Relaxed structures from a DFT study of Ge on C's site next to Mg on C's site in C (Fd-3m)

They can include metastable forms and reference structures, such as a clean host or a free molecule. Learned potentials proposed many of the starting structures, and made any amorphous part.

A periodic cell (C214GeMg, charge -1, net moment 1 μB), relaxed in HSE06:
216
Lattice="0 0 10.6793 0 -10.6793 0 10.6793 0 0" pbc="T T T"
C 4.073 -6.743 0.236
C 0.436 -10.233 0.443
C 4.005 -10.232 0.432
C 7.572 -10.238 0.439
C 2.22 -8.456 0.438
C 5.816 -8.483 0.42
C 9.329 -8.468 0.441
C 0.404 -6.72 0.433
C 7.565 -6.673 0.443
C 5.777 -4.884 0.439
C 9.343 -4.894 0.449
C 7.567 -3.109 0.444
C 4.058 -3.009 0.373
C 2.219 -1.315 0.438
C 5.804 -1.307 0.431
C 9.337 -1.328 0.447
C 0.431 -3.1 0.47
Ge 2.474 -5.049 0.693
C 3.104 -9.351 1.323
C 6.69 -9.357 1.327
C 10.21 -9.362 1.337
C 1.272 -7.605 1.346
C 4.943 -7.62 1.262
C 8.452 -7.568 1.335
C 6.677 -5.777 1.339
C 10.222 -5.782 1.339
C 8.451 -3.999 1.337
C 4.904 -3.883 1.293
C 3.102 -2.181 1.321
C 6.687 -2.203 1.333
C 10.214 -2.205 1.338
C 1.322 -0.434 1.333
C 4.897 -0.434 1.327
C 8.451 -0.444 1.334
C 1.234 -3.901 1.468
Mg 3.803 -6.281 2.021
C 3.833 -4.477 2.052
C 2.214 -10.232 2.224
C 5.787 -10.232 2.219
C 9.332 -10.241 2.227
C 0.405 -8.487 2.224
C 3.992 -8.482 2.211
C 7.58 -8.472 2.226
C 9.336 -6.674 2.229
C 7.563 -4.888 2.227
C 5.798 -3.078 2.217
C 9.33 -3.105 2.233
C 0.421 -1.308 2.233
C 4.001 -1.316 2.219
C 7.566 -1.325 2.223
C 2.017 -6.743 2.292
C 5.85 -6.702 2.252
C 0.389 -4.867 2.276
C 2.154 -3.009 2.277
C 1.314 -9.357 3.12
C 8.456 -9.353 3.116
C 4.894 -9.346 3.112
C 6.707 -7.595 3.117
C 10.217 -7.569 3.123
C 8.45 -5.782 3.122
C 6.674 -3.997 3.114
C 10.195 -3.996 3.147
C 3.075 -3.883 3.122
C 1.3 -2.159 3.145
C 4.895 -2.203 3.113
C 8.447 -2.217 3.119
C 3.108 -0.434 3.116
C 6.674 -0.439 3.113
C 10.218 -0.436 3.119
C 3.044 -7.62 3.162
C 1.267 -5.789 3.155
C 5.075 -5.893 3.293
C 0.433 -10.236 4.012
C 4 -10.232 4.005
C 7.564 -10.236 4.005
C 2.201 -8.483 4.034
C 5.788 -8.464 4.007
C 9.338 -8.458 4.01
C 0.405 -6.669 4.04
C 7.575 -6.678 4.014
C 2.221 -4.884 3.995
C 5.822 -4.894 4.041
C 9.324 -4.888 4.026
C 0.43 -3.099 4.019
C 3.999 -3.078 4.017
C 7.561 -3.109 4.007
C 2.213 -1.307 4.022
C 5.784 -1.324 4.003
C 9.338 -1.332 4.009
C 4.034 -6.702 4.069
C 3.108 -9.357 4.909
C 6.676 -9.349 4.895
C 10.229 -9.344 4.899
C 1.319 -7.565 4.909
C 4.898 -7.595 4.925
C 8.456 -7.566 4.901
C 3.12 -5.777 4.895
C 6.708 -5.776 4.926
C 10.213 -5.784 4.918
C 1.331 -3.999 4.897
C 4.895 -3.997 4.892
C 8.449 -4.001 4.907
C 3.114 -2.203 4.906
C 6.673 -2.22 4.892
C 10.228 -2.22 4.906
C 1.329 -0.436 4.907
C 4.895 -0.439 4.893
C 8.452 -0.445 4.897
C 2.22 -10.238 5.791
C 5.787 -10.236 5.783
C 9.343 -10.235 5.787
C 0.438 -8.457 5.792
C 4.007 -8.472 5.798
C 7.566 -8.456 5.784
C 2.224 -6.673 5.784
C 5.796 -6.678 5.794
C 9.34 -6.675 5.798
C 0.442 -4.892 5.791
C 4.009 -4.888 5.781
C 7.585 -4.893 5.803
C 2.225 -3.109 5.786
C 5.789 -3.109 5.78
C 9.345 -3.112 5.793
C 0.442 -1.334 5.792
C 4.005 -1.325 5.784
C 7.566 -1.334 5.784
C 1.333 -9.351 6.672
C 4.897 -9.353 6.675
C 8.456 -9.346 6.674
C 3.116 -7.568 6.67
C 6.683 -7.566 6.675
C 10.232 -7.566 6.678
C 1.336 -5.783 6.674
C 4.903 -5.782 6.668
C 8.467 -5.784 6.685
C 3.119 -3.999 6.67
C 6.689 -4.001 6.668
C 10.239 -4.004 6.683
C 1.336 -2.225 6.678
C 4.9 -2.217 6.665
C 8.458 -2.223 6.677
C 3.115 -0.444 6.67
C 6.678 -0.445 6.671
C 10.234 -0.446 6.678
C 2.223 -8.468 7.547
C 5.808 -4.888 7.543
C 4.015 -3.105 7.548
C 0.444 -10.238 7.565
C 4.008 -10.241 7.55
C 7.568 -10.235 7.561
C 5.791 -8.458 7.556
C 9.346 -8.457 7.565
C 0.445 -6.68 7.56
C 4.01 -6.674 7.555
C 7.579 -6.675 7.558
C 2.23 -4.894 7.561
C 9.353 -4.897 7.572
C 0.452 -3.119 7.574
C 7.574 -3.112 7.563
C 2.228 -1.328 7.556
C 5.791 -1.332 7.557
C 9.348 -1.337 7.567
C 3.118 -9.362 8.429
C 6.68 -9.344 8.448
C 1.335 -7.589 8.426
C 4.904 -7.569 8.435
C 3.12 -5.782 8.44
C 6.699 -5.784 8.432
C 4.928 -3.996 8.414
C 3.119 -2.205 8.433
C 6.688 -2.22 8.446
C 4.9 -0.436 8.436
C 10.234 -9.351 8.452
C 8.459 -7.566 8.45
C 10.238 -5.786 8.457
C 1.35 -4.011 8.465
C 8.464 -4.004 8.457
C 10.241 -2.228 8.459
C 1.335 -0.447 8.452
C 8.459 -0.446 8.453
C 2.224 -10.233 9.334
C 5.793 -10.236 9.331
C 9.346 -10.238 9.342
C 0.439 -8.463 9.337
C 4.005 -8.487 9.303
C 7.573 -8.457 9.336
C 2.214 -6.72 9.302
C 5.821 -6.669 9.303
C 9.341 -6.68 9.343
C 4.057 -4.867 9.287
C 7.572 -4.892 9.34
C 2.251 -3.1 9.329
C 5.8 -3.099 9.328
C 0.449 -1.34 9.347
C 4.014 -1.308 9.319
C 7.573 -1.334 9.34
C 0.46 -4.915 9.358
C 9.355 -3.119 9.35
C 3.249 -3.901 10.132
C 4.901 -9.357 10.212
C 8.453 -9.351 10.231
C 1.331 -9.346 10.229
C 3.127 -7.605 10.17
C 6.69 -7.565 10.217
C 10.207 -7.589 10.233
C 1.288 -5.914 10.186
C 4.936 -5.789 10.165
C 8.456 -5.783 10.234
C 6.678 -3.999 10.229
C 10.246 -4.011 10.248
C 1.343 -2.226 10.241
C 4.926 -2.159 10.198
C 8.459 -2.225 10.234
C 3.114 -0.434 10.22
C 6.689 -0.436 10.227
C 10.234 -0.447 10.233
